First-principles data

AMSET without the carriers' screening of phonons (r²SCAN's bands fitted to HSE06's, with spin-orbit coupling) predicts that Na2InAlGe4 (space group Cc) (temperature: 900, bands: hse06, carriers: electrons, doping: 19) has a μn at 900 K from AMSET of 43 cm²/Vs, a μe (AMSET, 900 K, second-best axis) of 48 cm²/Vs, a relative contribution of polar optical phonons to electron scattering in the pure crystal at 900 K of 93 %, a Fröhlich scattering rate for electrons in the pristine material at 900 K of 71.1 per ps, an electron mobility at n = 10¹⁹ cm⁻³ and 900 K (AMSET) of 38 cm²/Vs and an n-type electrical conductivity from AMSET at a carrier density of 10¹⁹ cm⁻³ and T = 900 K of 63 S/cm.